Calculated properties

Formula  Symmetry  Case  Functional  Remark  Result
gas-phase oxidative addition of N2H4 to IrCl3 to form Ir(NH2)2Cl3  -  -  ωB97X-D3(BJ)  -  length of the broken N–N bond at the product geometry 3.13 angstrom; bond order (Mayer) of the cleaved nitrogen–nitrogen bond in the reaction product 0.16; d(Ir-N), shorter new bond, product 1.81 angstrom; Mayer bond order of the shorter newly formed Ir-N bond in the product 1.33; iridium–nitrogen separation, longer new bond in the product 1.82 angstrom; Ir-N Mayer bond order of the longer new bond in the product 1.33
Ge(100)-2×1 with both atoms of every dimer capped by a single H  -  reaction Ge-H* + BCl3 → Ge-Cl* + BHCl2 (ligand's swap with surface hydrogen), 1.28 nm² surface cell  transition-state theory on ωB97M-V//r2SCAN+rVV10 with a CCSD(T) cluster correction  not checked against measurements  decadic logarithm of the rate per available site in 1/s, from the gas phase over the barrier, at 1 Torr and 100 °C -3.9; decadic logarithm of the rate per available site in 1/s, from the gas phase over the barrier, at 1 Torr and 200 °C -2.7; decadic logarithm of the rate per available site in 1/s, from the gas phase over the barrier, at 1 Torr and 300 °C -2.0; decadic logarithm of the rate per available site in 1/s, from the gas phase over the barrier, at 1 Torr and 400 °C -1.4; log10[k(100 °C)/s⁻¹], starting from the adsorbed state 4.9; log10[k(200 °C)/s⁻¹], starting from the adsorbed state 6.6
the reaction Al(CH3)3* + RuF5* → Al(CH3)3F* + RuF4* on Al/Ru-terminated RuAl(110)  -  -  harmonic transition-state theory on optB88-vdW//rev-vdW-DF2  the same calculation in rev-vdW-DF2 missed its lab check on barriers; only an estimate, as no saddle converged  lg(kf/s⁻¹) at 200 °C, site-normalised, unit coverages 2.2; lg(kf/s⁻¹) at 300 °C, site-normalised, unit coverages 3.8; lg(kf/s⁻¹) at 400 °C, site-normalised, unit coverages 5.0
Ta–N bond cleavage in TaO(OH)2-NHTaO(OH)2 (a cluster model of an oxidized tantalum nitride surface) by OH⁻ in aqueous solution  -  microsolvated by 3 additional H2O, c(etchant) = 1 mol/L, bond hydrolysis  LC-ωPBE-D3(BJ)/SMD//B3LYP-D4  this method missed its lab check; the change with temperature is unreliable; the metal has fewer neighbors than in many solids, so may react far more easily than its film; the metal may hold too few waters; ωB97M-V's barriers on metals are below measured ones; forms with a further bridge, which can be much lower, were left out  log10 k (Eyring, per bond, k in s⁻¹, 80 °C, 1 M etchant) 6.2
exit-channel complex of the gas-phase RhH(PF3)4 + NH2 → Rh(PF3)4 + NH3 abstraction  -  total electron spin 1/2  PBE0-D3(BJ)//ωB97X-D3(BJ)  not checked against measurements  enthalpy relative to the separated reactants at 298 K -167.1 kJ/mol
PtAl2  Fm-3m  interstitial O, under 1 bar of O2, if no compound forms  PBEsol on rescaled r2SCAN geometries  not checked against measurements; the lowest interstitial has a host atom off its site, which may take a high barrier to reach; in the undisturbed crystal it would dissolve less, bind to vacancies more strongly and perhaps move faster; beyond the dilute limit, so only a formal value  log10 of the oxygen solubility (atoms per host atom) at 100 °C 27.4; log10 of the oxygen solubility (atoms per host atom) at 400 °C 13.8; log10 of the oxygen solubility (atoms per host atom) at 800 °C 7.6
oxygen vacancy in amorphous indium–magnesium–zinc oxide (In:Mg:Zn atomic ratio 3:1:2)  -  avg. over sites  DFT-HSE06  a learned potential made the glass; probably too shallow; leaves out levels buried in the valence band, so may be too shallow; some of its traps are shallow in r2SCAN, and may ionise in a larger cell  filled KS defect level vs. CBM, q = 0 -1.04 eV
BAs (F-43m) with Se on 6.25% of the As sites (2.3×10²¹ cm⁻³)  -  periodic array of neutral dopants, at the undoped r2SCAN lattice, no spin-orbit coupling  LAK on r2SCAN geometries  not checked against measurements  Fermi level referenced to the CBM in the charged, jellium-compensated undoped cell with as many conduction electrons 0.437 eV
MoCl5* dissociation to MoCl4* + Cl* over Cl-precovered (4.8 nm⁻²), Si-terminated tetragonal MoSi2(112)  -  surface cell area 1.24 nm²  harmonic transition-state theory on rev-vdW-DF2  this method missed its lab check on clean surfaces' barriers; the surface itself rearranges; the layer rearranges into a higher form than its reference, and a lower one may exist; it may split as it lands; may be too fast, as any rise to the separated fragments isn't counted  log10 k_fwd (s⁻¹) at 200 °C 7.0; log10 k_fwd (s⁻¹) at 300 °C 8.0; log10 k_fwd (s⁻¹) at 400 °C 8.8
bare β-Si3N4(0001)  -  N atom (in C2H6N; bonded to 2 C, and to Si of the surface) of reacted Ti(NMe2)4 (split into C6H18N3Ti (on N and Si) and C2H6N (on Si)), coverage 0.67 per nm²  r2SCAN+rVV10  the surface is metastable, as it has a lower form; other products may be lower  bond distance R(N–C) 1.47 angstrom; bond length between adsorbate N and surface Si 1.76 angstrom; vertical position with respect to the top non-H surface atom prior to adsorption 1.4 angstrom
a-Ti48Al12N40  -  generated by melt quenching  LDA on PBEsol geometries  a learned potential made the glass  DOS(EF) 0.52 states/(eV atom)
hydroxylated anatase TiO2(001), with 4.7 terminal OH per nm²  -  Ti atom (in F2HOTi; bonded to 2 F and O, and to 2 O of the surface) of the adsorbed product of the step O-TiF3* + H2O → O-TiF2(OH)* + HF (earlier: TiF4 binds at O-H and loses F as HF), coverage 0.78 per nm²  PBEsol ΔSCF on r2SCAN+rVV10 geometries  not checked against measurements; the real surface's full reconstruction is left out; the product may have lower forms; less sure, as electrons probably drifted into a level that the hole pulls down; less sure for a transition metal in a compound  Ti 2p3/2 XPS peak shift in binding energy, referenced to Ti with 4 bonded F neighbours in TiF4 vapour -3.54 eV
clean (10-10)-oriented GaN surface  -  C atom (bonded to O and W; one of 5 alike) of intact adsorbed W(CO)6, surface coverage 1.01 nm⁻²  HSE06 ΔSCF on r2SCAN+rVV10 geometries  its lab check passed, but had no case like this; at best metastable, as a reacted form is lower; less sure, as electrons probably drifted into a level that the hole pulls down  BE(C 1s) relative to E_vac of the surface prior to adsorption (single-line experimental calibration) 292.37 eV
Si-N bond-breaking reaction in wet etching of silicon nitride (modeled as a Si(NH2)2(OH)-N(SiH3)2 cluster) by aqueous HF2⁻ with NH4⁺  -  3 additional explicit water molecules, 1 M preassociated etchant, associative pathway  PBE0-D3(BJ)/SMD//B3LYP-D4  this method missed its lab check  Gibbs energy ΔG at 25 °C of the third intermediate (an adduct) referenced to infinitely separated reactants -54.3 kJ/mol; ΔG_TS4 relative to the sum of the isolated reactants (H transfer, T = 25 °C) -2.1 kJ/mol; ΔG(INT4) vs. separated reactants (adduct, 25 °C) -5.7 kJ/mol; ΔG‡ of TS5 measured from the separated reactants (H-transfer step, 25 °C) 17.0 kJ/mol; ΔG of the fifth intermediate (adduct) vs. separated reactants at 25 °C 4.7 kJ/mol; Gibbs energy of the sixth activated complex (Si-N cleavage) minus the summed Gibbs energies of the isolated reactants at 25 °C 19.4 kJ/mol
gas-phase oxidative addition of HCl to IrCl(CO)2 to form IrHCl2(CO)2  -  -  ωB97M-V//ωB97X-D3(BJ)  this method missed its lab check on transition metals' reaction enthalpies  ΔGr at 1 bar and 200 °C -29.7 kJ/mol; ΔGr at 1 bar and 300 °C -15.0 kJ/mol; ΔGr at 1 bar and 400 °C -0.5 kJ/mol
clean C54 TiSi2(001) surface  -  surface Ti atom (bonded to 8 Si, and to N of the adsorbate; 0.2 Å above the adsorbate-free surface's top heavy atom) beside intact adsorbed Zr(NMe2)4, surface coverage 0.64 nm⁻²  r2SCAN ΔSCF on r2SCAN+rVV10 geometries  its lab check passed, but had no case like this; the thin slab distorts; the surface is metastable, as it has a lower form; a bond of the surface opens  titanium 2p3/2 core-electron binding energy shift (ΔCEBE) from the same level in the substrate 0.70 eV; ΔBE_initial(Ti 2p3/2) vs. substrate peak 1.00 eV; ΔBE_final(Ti 2p3/2) vs. substrate peak -0.30 eV
hydroxylated α-cristobalite SiO2(101) (single silanols, 4.9 OH/nm²)  -  band of the O-H stretch of hydrogen-bonded OH bonded to Si (one mode per cell) at the reacting site after the step O-HfI3* + H2S → O-HfI2(SH)* + HI (earlier: HfI4 binds at O-H and loses I as HI), cell area 1.6 nm²  rev-vdW-DF2  not checked against measurements; the product may have lower forms  infrared intensity I⊥ (per cell, field perpendicular to the surface plane) 220 km/mol
transition state for the gas-phase ligand-exchange reaction SiHCl3 + SiF4 → SiCl3F + SiHF3  -  S = 0 pathway  ωB97X-D3(BJ)  -  Si-H distance (forming bond) 1.61 angstrom; Si–H Mayer bond order (forming bond) 0.50
Si(100)-(2×1), with one Br on each dimer atom  -  etch step (*Si)2SiBr2 + Cl(g) → (*Si)SiBr2Cl + *Si• (Cl• breaking the Si-Si back bond; once the site has reacted with 1 Br2), 1.18 nm² cell  r2SCAN+rVV10  this method missed its lab check on barriers; includes the strain of a crowded layer; its electronic state is in doubt; one ligand starts as a bridge to another atom; other bonds change too; semilocal DFT tends to lower or remove radicals' barriers; without the halogen atom's spin-orbit coupling  TS energy relative to separated reactants -0.21 eV
ordered In0.25Al0.75As  P-43m, no. 215  substitutional Br on the As site, ordered alloy, under the most favorable growth conditions for the defect, Δμ_Br = -1.62 eV and Δμ_As = -0.78 eV relative to the elemental phases  r2SCAN with HSE06 band edges  not checked against measurements  formation energy at the VBM for charge state +2 0.04 eV; formation energy at the VBM for charge state 0 3.02 eV; formation energy at the VBM for charge state -1 5.25 eV; formation energy at the VBM for charge state -2 7.67 eV; formation energy (EF = Eg/2) 2.19 eV
otherwise bare Si(001) 2×1 surface whose outermost layer is Ge  -  reaction CH2* → CH* + H* (decomposition of an adsorbed fragment; the group's H moves to a surface Ge atom that is three or more bonds from its site) bridging neighbouring atoms of two dimers in one row (Ge and Ge), 2.36 nm² supercell  r2SCAN+rVV10  a state with two lone dangling bonds may have a lower, spin-polarized form; the surface rearranged as it relaxed  zero-point correction to the reaction energy -0.14 eV
hydroxylated β-Ga2O3(010), with 5.8 terminal OH and 5.8 bridging OH per nm²  -  reaction O-GaEt2* + OH → O-GaEt(OH)* + Et (ligand's substitution by a radical; following O-H* + GaEt3 → O-GaEt2* + C2H6; the grafted Ga is bonded to one O and one OH of the surface), 1.37 nm² cell  r2SCAN+rVV10  not checked against measurements; no saddle was found; the path ends above the lowest product, and the step's own rise may be far lower  overall activation energy, largest rise from any state to a later one, with desorption included 0.38 eV
4H-SiC  P63mc, no. 186  substitutional Be on the Si site neighboring interstitial F, 4H, q = -1, Si site (4 × C at 1.89–1.90 Å)  DFT-r2SCAN  -  q_Bader(C) for one atom 2.0 Å from the defect center -2.73 e; q_Bader(C) for one atom 2.1 Å from the defect center -2.75 e; Bader charge of one C atom 2.2 Å from the defect center (lower value of the 2 types at that distance) -2.77 e; Bader charge of one C atom 2.2 Å from the defect center (higher value of the 2 types at that distance) -1.51 e; Si Bader charge (mean of 3 atoms, 2.9 Å from defect centre) 2.72 e; q_Bader(Si) for one atom 3.0 Å from the defect center 2.75 e
Ag  Fm-3m, no. 225  free-standing 1.19 nm thick (111) film, slab of 5 atomic layers, ordered N adlayer (6.9 atoms/nm²) on the top surface  DFT-r2SCAN  not checked against measurements; magnetic here, unlike the bulk, perhaps spuriously; the adsorbed layer is unstable against desorbing as molecules  adsorption energy per N atom relative to ½ N2 (negative = bound, no ZPE) 3.24 eV